Calculated properties

1. gas-phase dissociative ionization e⁻ + Ta(NMe2)2 → Ta(NMe2) + NMe2⁺ (rearranged) + 2 e⁻: r2SCAN-D4//ωB97X-D3(BJ) (remark: not checked against measurements) thermochemical threshold E_th(0 K) 9.68 eV
2. Al_N in an amorphous-Ta₂O₅ stack between TiN(001) electrodes carrying 5.2×10¹⁴ additional O per cm², z = 1.5 Å from the electrode's outer plane, interface 1, 5 Ti coordination, 8.6×10¹³ cm⁻²: r2SCAN (remark: one site in one model; the defect moves or rebonds away from this site; includes a wider rearrangement of the stack; not checked against measurements) formation energy at the electrode's Fermi level (against fcc Al and N2 molecules) 1.67 eV
3. Ni₂Al₃ [P3̄m1, #164], dissolved Sb, chemical-potential range limited by precipitation of the pure elements or by vacancies forming spontaneously, without other compounds as competing phases: r2SCAN (remark: this method missed its lab check; may not be converged with the cell's size; this route is in doubt) activation energy for Ni-vacancy-mediated diffusion at equilibrium under Ni-rich conditions, referenced to the most stable site 7.15 eV, Al-rich equilibrium activation enthalpy of diffusion via V_Ni, with its most stable site as the zero of energy 2.90 eV
4. fluorinated m-HfO₂(001) with 7.6 bridging F/nm², F atom (bonded to Mo; F-Mo 1.83 Å) of intact adsorbed MoF6, θ = 0.95 nm⁻²: r2SCAN ΔSCF on r2SCAN+rVV10 geometries (remark: not checked against measurements; one of several forms of this termination; the surface is metastable, as it has a lower form; partly dissociated, with a bond stretched by over 18%; at best metastable, as a reacted form is lower; less sure, as electrons probably drifted into a level that the hole pulls down) F 1s binding energy shift relative to F bonded to Mo in gas-phase MoF₆ -2.10 eV, final-state term of ΔBE(F 1s) vs. gas-phase MoF₆ (reference F bonded to Mo) -1.58 eV
5. zinc-blende GaAs [F-43m], Si on Ga's site next to a vacancy of Ga, charge 0, spin 1, about C1 symmetry, nucleus: As with 3 Ga at 2.43 to 2.46 Å, 3.66 Å from the atom with the most spin: PBEsol on HSE06 geometries (remark: the ground state is unsure; rough, as it's sensitive to the k-mesh) eQV_zz/h at the ⁷⁵As nucleus -37.7 MHz
6. wurtzite GaN [P63mc], Ge on Ga's site next to Mn on Ga's site, net spin 3 μB at charge +2 and 4 μB at charge +1: HSE06 (remark: the pair isn't bound at some charges) trap level E_t − E_v (+/2+) 0.45 eV, trap depth E_c − E_t (+/2+) 2.77 eV
7. InAlP₂ [P4̄m2, #115], Gd substitutional on In (GdIn): r2SCAN with HSE06 band edges only stable charge state 0.00 e
8. zinc-blende AlP [F-43m], I on P's site: DD-RSH-CAM (remark: a charge may not be stable) trap level E_t − E_v (+/2+) 1.99 eV, trap depth E_c − E_t (+/2+) 0.50 eV, trap level E_t − E_v (0/+) 2.21 eV, trap depth E_c − E_t (0/+) 0.28 eV
9. Mo(110) with no preadsorbed species, band of the N-C stretch of CH3 bonded to N (one mode per cell) at the reacting site after the step NMe2* → NMe* + CH3* (earlier: NMe2 is adsorbed alone), in-plane cell area of 1.1 nm²: rev-vdW-DF2 (remark: such values missed their lab check in r2SCAN+rVV10; the product may have lower forms) wave number (harmonic) 1050 1/cm
10. monoclinic ZrO₂, Fe substitutional on Zr (FeZr), total magnetization (μB): 4 for q = 0, 5 for q = -1: HISS + one-dimensional multiphonon theory with HSE06 coupling (remark: the spin is unsure; the host also self-traps holes; near or past the s-wave limit, so it only shows fast capture; such values missed their lab check badly, and real capture can be far faster) direct multiphonon hole capture cross-section at 300 K, charge state -1 4e-14 cm²
11. rhombohedral LaAlO3 [R-3c], Sr on La's site next to Sr on La's site, in its lowest form at each charge: DD-r2SCAN (remark: rough, as the host's stress is far from linear; the pair may not be bound; not checked against measurements) lowest principal value of the force dipole tensor at defect charge q = -2, Fermi level at the top of the valence band (positive when it dilates the crystal) -0.8 eV, middle eigenvalue of the elastic dipole tensor, charge state -2, E_F at the valence band maximum (positive for lattice expansion) 0.6 eV, maximum eigenvalue of the elastic dipole tensor P_ij for q = -2 and E_F = E_VBM (positive = expansive) 3.6 eV
12. Si-Si oxidation in SiH(SiH₃)(OH)-SiH₃ (Si cluster model) by aqueous H₂O₂ + HF, 3 extra waters included explicitly, relative to the preassociated etchant at 1 M, single-step oxidation path: LC-ωPBE-D3(BJ)/SMD//B3LYP-D4 (remark: this method missed its lab check) G(reactant complex) − G(separated reactants) at 25 °C 16.6 kJ mol⁻¹, TS free energy vs. isolated reactants (2 new Si-O bonds, Si-Si and O-O cleaved, 3 H transfers) at 25 °C 114.6 kJ mol⁻¹, product-complex free energy at 25 °C, referenced to the free reactants -505.3 kJ mol⁻¹
13. SiO₂(101) (α-cristobalite, 4.9 single silanols/nm²), band of the antisymmetric Ru-C stretch of CH bonded to two C and Ru (mixed with the skeletal bend at CH bonded to two C and Ru; one mode per cell) at the reacting site before the step O-Ru(C5H5)* + HCOOH → O-Ru(O2CH)* + CpH (earlier: RuCp2 binds at O-H and loses Cp as CpH), in-plane cell area of 1.6 nm²: PBEsol (remark: such values missed their lab check in r2SCAN+rVV10) wave number (harmonic) 483 1/cm
14. freestanding (001)-oriented tetragonal Hf₀.₅Zr₀.₅O₂ (P42/nmc) thin film with a thickness of 6 cation layers, Miller indices referred to a 3.6 × 3.6 × 5.2 Å cell, alternating Hf and Zr planes, under +1.5% biaxial strain, clean surfaces: r2SCAN on r2SCAN+rVV10 geometries (remark: not checked against measurements) ΔE_bulk of the parent crystal at the same strain vs. the strain-free m-phase (P21/c) 134.3 meV per cation
15. CH₃F–TiSi₂(131) adsorption system (Strukturbericht C54 substrate, Si/Ti termination, Miller indices in the a < b < c setting): optB88-vdW//rev-vdW-DF2 (remark: the same calculation in rev-vdW-DF2 missed its lab check on binding energies) free energy of adsorption with harmonic vibrational contributions at 200 °C and 10 Pa 0.24 eV, free energy of adsorption with harmonic vibrational contributions at 300 °C and 10 Pa 0.45 eV, free energy of adsorption with harmonic vibrational contributions at 400 °C and 10 Pa 0.66 eV
16. the aqueous cleavage of the Si-O bond of SiF3-OSiH3 (a cluster model of SiO2) by OH⁻, 4 further explicit waters, etchant at 1 mol/L, associative path: PBE0-D3(BJ)/SMD//B3LYP-D4 (remark: this method missed its lab check) G(reactant complex) − G(separated reactants) at 25 °C 37.1 kJ mol⁻¹, ΔG of the first intermediate (adduct) vs. separated reactants at 25 °C -72.9 kJ mol⁻¹, ΔG_TS2 relative to the free reactants (Si-O bond forming, T = 25 °C) -35.0 kJ mol⁻¹, second-intermediate free energy referenced to the free reactants (adduct, 25 °C) -38.4 kJ mol⁻¹, relative Gibbs energy of intermediate 3 (adduct, 25 °C, separated reactants = 0) -8.9 kJ mol⁻¹, G_rel of the 4th intermediate (adduct, 25 °C, separated reactants as reference) -21.4 kJ mol⁻¹
17. SiGe (F-43m) with O on 3.12% of the Ge sites (7.3×10²⁰ cm⁻³), ordered alloy, periodic array of neutral dopants, at the undoped r2SCAN lattice, second-lowest competing form, site symmetry -43m: r2SCAN (remark: not checked against measurements) ΔE with respect to the energetically preferred structure of site symmetry mm2 1.18 eV, average O nearest-neighbor distance 2.158 Å, off-centre displacement of oxygen 0.00 Å
18. Si–H oxidation in SiH(SiH₃)₂–H (Si cluster model) by H₂O₂(aq), explicit solvation by 4 extra waters, 1 molar etchant, oxidation in more than one elementary step: ωB97M-V/C-PCM//B3LYP-D4 (remark: this method missed its lab check; in ωB97M-V/SMD it lies below a neighboring minimum, so is no barrier from that side) Gibbs free energy of the first transition state (Si-O bond formation and 2 H transfers) relative to the separated reactants at 25 °C 102.0 kJ mol⁻¹
19. single Si adatom on the Al(100) surface: PBEsol (remark: the same calculation in r2SCAN+rVV10 missed its lab check on barriers) ΔE_hop, easy direction 0.917 eV
20. clean β-Si₃N₄(0001) surface, surface Si atom (bonded to 3 N, and to C of the adsorbate; 0.2 Å below the adsorbate-free surface's top heavy atom) beside reacted SiH(NMe2)3 (split into C6H18N3Si (on N and Si) and H (on N)), θ = 0.67 nm⁻²: PBEsol ΔSCF on r2SCAN+rVV10 geometries (remark: its lab check passed, but had no case like this; the surface is metastable, as it has a lower form; other products may be lower) Si 2p3/2 binding energy (referenced to the vacuum level of the adsorbate-free surface, calibrated to one measured line) 105.95 eV, XPS chemical shift of Si 2p3/2 from the substrate component -0.77 eV
21. missing N atom near the interface of a Si₄O₅N₂ film on Si(001), site in the amorphous Si₄O₅N₂ film, 1.7 Å off interface 1, CN = 3 (Si): HSE06 (remark: one site in one model; the carrier is trapped on other atoms nearby; its rebonding leaves an atom further out short of a bond) max. Hirshfeld spin per atom (Si, q = 0) 0.47 μB
22. additional S atom in a-TiN, one cell, most favorable site, Ti–2.43/2.46/2.47/2.48/2.52/2.59 Å: r2SCAN (remark: a most stable site has a host atom moved to another place, and a lower one may have been missed; a learned potential made the glass) Bader charge on S -1.39 e, estimated partial volume per S atom 13.5 Å^3, maximum host-atom displacement d_max (found for nitrogen) 1.60 Å
23. the reaction Ru(EtCp)2* → Ru(EtCp)* + (EtCp)* on Ru(0001) precovered with 7.5 CO per nm², 1.59 nm² cell: r2SCAN+rVV10//rev-vdW-DF2 (remark: the same calculation in rev-vdW-DF2 missed its lab check on clean surfaces' barriers; the clean surface's value is doubtful; DFT didn't follow the whole path) change in transition-state energy from the clean surface, with both energies relative to the gas -0.82 eV
24. Ga dangling bond back-bonded to three N atoms near the interface of SiO₂ on the polar faces of Al₀.₂₅Ga₀.₇₅N, 0.6 Å into the Al0.25Ga0.75N from interface 1, the metal face, (0001), of Al0.25Ga0.75N against SiO2, total charge 0, reaction: among the atoms of Ga-H + H′2, a step that breaks Ga-H and H-H and forms Ga-O and H-H: RPBE (remark: one path at one site in one model; a more direct path may be much lower; the H2 is bound to the site; not checked against measurements) saddle-point energy measured from the neutral passivated site and a gas-phase H₂ molecule at infinite separation 0.63 eV
25. gaseous LaBr2, name: lanthanum dibromide: binary-encounter-Bethe (BEB) theory on G0W0 levels//ωB97X-D3(BJ) (remark: not checked against measurements) total electron ionization cross section at 50 eV 15.9 Å², total electron ionization cross section at 70 eV 15.7 Å², total electron ionization cross section at 100 eV 14.4 Å², total electron ionization cross section at 200 eV 10.5 Å², total electron ionization cross section at 500 eV 5.79 Å², total electron ionization cross section at 1000 eV 3.42 Å²
26. Co [P6₃/mmc, #194], cleavage through a sheet of Ca on Co sites in the (0001) plane, Γ_Ca = 4.78 nm⁻² (1 per 4 primitive 2D cells), cell charge q = 0, cleaved between atomic planes spaced by 1.98 Å: PBEsol maximum local magnetic moment at a rigid opening of 2.2 Å 1.82 μB, maximum local magnetic moment at large rigid separation 1.81 μB
27. gas-phase reaction Hf(CH3O)(MeCp)2(CH3) + Si(NH2)4 → Hf(CH3O)(MeCp)(CH3)(NH2) + Si(NH2)3(cyclo[C(CH3)CHCHCHCH]), second reactant: a molecular model of an amino group; surface modeled: silicon nitride: PBE0-D3(BJ)//ωB97X-D3(BJ) (remark: not checked against measurements) enthalpy change from reactants to products at 298 K 130.9 kJ mol⁻¹
28. a-GaZnO (Ga:Zn = 2:1), Ga atom (bonded to 4 O; 3.39 Å from the defect) at an O vacancy with one H 2.6 Å away (charge -1; as H on metal; the missing O was bonded to 3 Ga; the metals nearest to the vacant site are Ga at 1.4 Å, Ga at 1.6 Å, Ga at 2.2 Å, Ga at 3.4 Å and Zn at 3.4 Å): r2SCAN (remark: such values missed their lab check; a learned potential made the glass; metals trap two of the electrons) NQCC C_Q for Ga-71 19.2 MHz, η (EFG) 0.62
29. TiN [Fm3̄m, #225], ordered alloy with P on 1 of 8 N sites, neutral Ti8N7P cell of symmetry Fm-3m, in tension along [100], other stresses relaxed: r2SCAN strain energy at 15% tensile strain 201.5 meV per atom, strain energy at 17.5% tensile strain 247.5 meV per atom, strain energy at 20% tensile strain 292.7 meV per atom
30. In-Ga-Zn oxide (amorphous, 2:1:3 metal atomic ratio), O atom (bonded to 1 In and 3 Zn; to 4 Zn without the defect; 2.71 Å from the defect) at an O vacancy holding one H (charge +1; as H on metal; the missing O was bonded to 1 Ga and 2 Zn; nearest metals Ga at 1.8 Å, Zn at 1.9 Å, Zn at 2.1 Å, Zn at 2.9 Å and Ga at 3.3 Å): r2SCAN (remark: such values missed their lab check; a learned potential made the glass) ¹⁷O C_Q 1.37 MHz, η (EFG) 0.42
31. LaF₃(0001) slab, ligand transfer F* + Al(C2H5)3 → C2H5* + AlF(C2H5)2, which hands C2H5 to a top La atom (originally bonded to 9 F), surface area of 1.33 nm² per cell: r2SCAN+rVV10 zero-point correction to the activation barrier from the adsorbed state -0.03 eV, zero-point energy correction to the transition-state energy, relative to the separated reactants 0.02 eV, ZPE contribution to the adsorption energy of the unreacted adsorbed state 0.05 eV, ZPVE correction to ΔE_rxn (separated products relative to separated reactants) 0.00 eV
32. hexagonal La₂O₃ [P3̄m1, #164], Ge–vacancy defect pair (GeLa–VO), S = 1/2 center of charge 0 and roughly Cs symmetry, on the O site coordinated by 4 La at 2.39 Å on average: r2SCAN on HSE06 geometries (remark: this charge is never the stable one) N↑ − N↓ summed over all Ge atoms 0.51 electrons, N↑ − N↓ summed over all La atoms 0.20 electrons, N↑ − N↓ summed over all O atoms 0.28 electrons